r2SCAN predicts that Pd2GaSn3 (Pcca) has a density of 8.65 g cm⁻³, an E_compound − E_competing phases of 45 meV/atom, an energy of cohesion of 3.81 eV/atom and a density of states at the Fermi energy of 0.28 per eV per atom.